According to rVV10, monoclinic Al1 B1 Sb2 (C2/m) has a mean distance from the Sb site to its first shell of neighbours of 2.341 Å.